Calculated properties

optPBE-vdW run on CaBe2Ge2-type CeNi₂As₂, (100) slab, 8.3 Å film finished: work function = 4.21 eV
optB88-vdW run on TiIrAu in C2/m, (100) slab, 4.4 Å film finished: work function = 4.80 eV
HSE03 run on La₂Cu₂O₅ in Pbam, (100) slab, 8.1 Å film finished: work function = 3.55 eV
rMS-RPBEl run on La₃AuGa₂ in P4/mmm, (110) slab, 7.9 Å film finished: work function = 2.93 eV
HSE12 run on Sr2Ni3 in Cmce, (110) surface, 6.7 Å film finished: work function = 2.65 eV
MS1 run on CrIr₄ in I4/m, (001) slab, 9.4 Å film finished: work function = 5.29 eV
r2SCAN run on SrRhNiSb2 in P4/nmm, (100) surface, 6.7 Å film finished: work function = 3.83 eV
PBEsol run on Sr₂NiO₃Cl in P4/nmm, (100) slab, 9.5 Å film finished: work function = 4.25 eV
HSE06 run on FePtNi, film, in (100) orientation,, about 8 Å thick (on the ordered crystal's own axes), with Mn for the outermost Fe finished: work function = 4.47 eV
r²SCAN+rVV10 run on LaCoPdSb2 in P4/nmm, (110) surface, 6.8 Å film finished: work function = 4.08 eV
BEEF-vdW run on SrRu₂SiP in I4mm, (100) slab, 6.2 Å film finished: work function = 4.06 eV
vdW-DF-C09 run on ScGeO in P4/nmm, (100) slab, 9.2 Å film finished: work function = 3.48 eV
PBEsol run on AuAgIn in I4mm, (100) slab, 10.7 Å film finished: work function = 4.46 eV
r²SCAN+SOC run on Pd5Au4Ag2 in P-1, (100) surface, 14.3 Å film finished: work function = 5.01 eV
r²SCAN+SOC run on TaWMo2P4 in P3m1, (11-20) surface, 6.4 Å film finished: work function = 4.48 eV
AM05 run on VPt₄ in I4/m, (110) slab, 13.0 Å film finished: work function = 4.75 eV